First-principles data

With HSE06 on r2SCAN geometries, we obtain for a Zn atom (bonded to 4 O; 3.24 Å from the defect) at an O vacancy holding one H (charge -1; as H on metal; the missing O was bonded to 1 Ga and 2 Zn; nearest metals Zn at 1.8 Å, Zn at 2.5 Å, Ga at 2.7 Å, Zn at 3.4 Å and Ga at 3.8 Å) in InGaZnO₄ in a low-density amorphous state at 5.53 g/cm³ (remark: such values missed their lab check; a learned potential made the glass; metals trap two of the electrons, and in HSE06 such forms are almost never as stable as charge +1) a quadrupole coupling C_Q of ⁶⁷Zn of 33.1 MHz.